| Formula | Space group | System | Functional | Remark | Result |
|---|---|---|---|---|---|
| Zr2TiN2 | C2/m | - | HSE | - | computed band gap 0.0 eV |
| Na3InCl6 | R-3 | - | DD-RSH-CAM | - | computed widest gap near the Fermi level 7.118 eV; computed gap between filled and empty levels 7.118 eV |
| Mn2Rh3Ge | - | thin (010)-oriented layer, thickness: approx. 13 Å, indexing: ordered cell, substitution: Re for outermost Mn | GGA-PBEsol | doubtful | density of states within about 0.2 eV of the Fermi level 0.845 states/eV per atom; spin polarisation near the Fermi level 3.06 %; largest spin moment on one atom 3.729 μB |
| Ge3SSe5 | P31m | - | PET-MAD-S 1.6+D3(BJ) (machine-learned potential) | - | shear modulus (Hill average) 19.53 GPa; Young's modulus (Hill average) 51.37 GPa; elastic constant C11 115.2 GPa; elastic constant C12 54.84 GPa; elastic constant C13 13.96 GPa; elastic constant C33 59.83 GPa |
| Mg3ZnO4 | Cm | (010) surface, 8.2 Å film | GGA-PBEsol | - | electron affinity 3.1 eV |
| Pb4SnSe5(100) surface | C2/m | 12.4-Å-thick slab | HSE12 | - | electron affinity 3.6 eV |
| LaOs2Cu2C | P4/mmm | - | r²SCAN+SOC | - | density of states within about 0.4 eV of the Fermi level 0.624 states/eV per atom |
| Ru2GeSn(110) surface | P4/mmm | 6.5-Å-thick slab | MACE-MPA-0 (machine-learned potential) | - | surface energy 1.1 J/m2 |
| CdHg2ZnS4(11-20) surface | P3m1 | 4.0-Å-thick slab | r²SCAN | - | electron affinity 3.9 eV |
| Ti5Au2Al | I4/mmm | neutral antisite Al on the Ti sublattice (next to 2 Al, 4 Au and 6 Ti), periodic cell with 32 atoms | GGA-PBEsol | - | density of states within about 0.4 eV of the Fermi level 1.019 states/eV per atom |
| Pd3NiS4 | P42/m | - | MACE-MPA-0 (machine-learned potential) | - | shear modulus (Hill average) 29.87 GPa; Young's modulus (Hill average) 82.24 GPa; elastic constant C11 147.8 GPa; elastic constant C12 82.70 GPa; elastic constant C13 88.67 GPa; elastic constant C33 194.5 GPa |
| stannite Ag2ZnSnS4 | - | - | MS-PBEl | - | volume 23 Å³/atom |
| VAu3 | Pmmn | Ta-on-vanadium substitution, site fraction 1/8 | TM | doubtful: it includes the strain energy of another functional's geometry | substitution energy -0.1 eV |
| HfGeS | P4/nmm | - | SCAN+rVV10 | doubtful: it includes the strain energy of another functional's geometry | energy of formation -1.2 eV/atom |
| Nb2TiSe6 | - | Cl-on-Se substitution (next to 1 Nb and 2 Ti) in a sheet, site fraction 1/18 | vdW-DF-C09 | - | density of states within about 0.4 eV of the Fermi level 0.422 states/eV per atom |
| FeCr2S4 | C2/m | (001) surface, 10.2 Å film | r²SCAN | - | computed band gap 0.0 eV |
| SnGeO2 | P4/nmm | - | DD-RSH-CAM | - | computed widest gap near the Fermi level 1.360 eV; computed gap between filled and empty levels 1.360 eV |
| ScSbSeTe2 | C2/m | - | HSE06+D3 | - | volume 30 Å³/atom |
| TaMoCo3Al7 | P1 | Si-on-Al substitution (next to 10 Al, 1 Mo and 1 Ta), site fraction 1/21 | GGA-PBEsol | - | density of states within about 0.4 eV of the Fermi level 0.718 states/eV per atom |
| CaSb | P63/mmc | - | PET-MAD-S 1.6 (machine-learned potential) | - | volume 32 Å³/atom |
| CaC6 | P63/mmc | neutral Ca self-interstitial, Ca-rich environment, 42 atoms per supercell | GGA-PBEsol | doubtful: the cell, or its vacuum, may be too small for this result | defect formation energy 0.3 eV |
| Sr2Pd4P3 | I-4m2 | - | r²SCAN+D3(BJ)-ATM | - | density of states within about 0.4 eV of the Fermi level 0.408 states/eV per atom |
| In2S3 | R-3c | Y substituting for In, 25% Y | HSE | - | lattice constant a 6.670 Å; lattice constant c 17.88 Å; mean distance from the doped site to its 6 nearest neighbours 2.728 Å; change in volume per atom 3.782 % |
| K2HgSeTe | P21/m | - | DFT-LDA | - | mean electron mass 0.16 m_e |